DFT results

With r2SCAN+U, we obtain for Ni9O8F2 [C2/m, no. 12] a largest site-resolved magnetic moment of 1.70 μB and an energy advantage of parallel spin alignment over the best alternative arrangement of -90.8 meV per magnetic atom.
Calculations on rhombohedral europium oxyfluoride with r2SCAN yield an E_f of -3.63 eV/atom.
Calculations on RbWBr6 [C2/c, no. 15] with r2SCAN+U+rVV10 (remark: the magnetic order is undecided) yield a magnetization M of 0.12 μB/atom.
With r2SCAN, we obtain for ReOs2 [Pnma] an E_f of -0.09 eV/atom.
With r2SCAN, we obtain for Ac2CoAlO6 [Fm-3m, no. 225] a density ρ of 9.19 g cm⁻³, an E_hull (compound itself excluded from the hull) of -3 meV per atom and a cohesive energy of the solid of 6.31 eV/atom.
Calculations on Ca2HfO4 [Pbam, no. 55] with r2SCAN+U yield an E_f of -3.61 eV/atom.
Calculations on Ca5Mn2Sn2Te3 [I4/mmm, no. 139] with r2SCAN yield a computed bandgap energy of 0.22 eV.
With r2SCAN+rVV10, we obtain for chalcopyrite zinc tin phosphide [I-42d, no. 122] a density ρ of 4.57 g cm⁻³, an E_hull (compound itself excluded from the hull) of -32 meV per atom and a cohesive energy of the solid of 3.33 eV/atom. Measurements on it find a density of 4.53 g/cm³ (chalcopyrite, from lattice constants).
Calculations on LaMn3Co9B6 [R3m, no. 160] with r2SCAN yield an E_f of -0.29 eV/atom.
With r2SCAN, we obtain for BiMn3Te2 [R-3m] a magnetization M of 0.68 μB/atom.
Calculations on LaMgAs2 [P4/nmm, no. 129] with a learned potential, on a structure that the potential relaxed and DFT didn't yield a volume of the MLFF-optimized structure without DFT optimization of 23.07 Å3/atom, a MLFF formation energy E_form of the MLFF-optimised structure without DFT re-optimisation of -1.062 eV/atom and a MLIP energy above competing phases (MLIP-relaxed structure, no DFT relaxation) of 153 meV per atom.
Calculations on Cs2NaCeF6 [Fm-3m] with r2SCAN+U (remark: the magnetic order is undecided) yield a largest site-resolved magnetic moment of 0.93 μB, a magnetization of 0.06 T and an energy advantage of parallel spin alignment over the best alternative arrangement of 0.0 meV per magnetic atom.
With r2SCAN, we obtain for SrCaBeZnSi2 [P21/m, no. 11] (no spin) a density ρ of 3.35 g cm⁻³, a cohesive energy of the solid of 3.52 eV/atom and a density of states at the Fermi energy of 0.189 per eV per atom.
With PBEsol, we obtain for Bi2FeAlO6 [C2/m, no. 12] a largest site-resolved magnetic moment of 3.39 μB, a magnetization of 0.00 T and an energy advantage of parallel spin alignment over the best alternative arrangement of -270 meV per magnetic atom.
Calculations on NaReO4 (sodium perrhenate) [Cmcm, no. 63] with HSE06 yield an E_f of -1.81 eV/atom. When NaReO4 (I41/a) is measured, the formation enthalpy is -1042 kJ/mol, or -1.8 eV/atom (298.15 K).
Calculations on Na5Ag2Cl7 [R-3m] with r2SCAN+rVV10 yield an E_f of -1.72 eV/atom.